Calculated properties

the +3% strained C-terminated 3C-SiC(111) surface functionalized with ⅔ NC and ⅓ P was studied in DFT-PBEsol, where its surface grafting energy equals 0.493 eV per site.